GaAlN2(1 0 0) in Pmn21 (6.3 Å thick) was studied in HSE06@PBE, where its ionization potential equals 6.8 eV.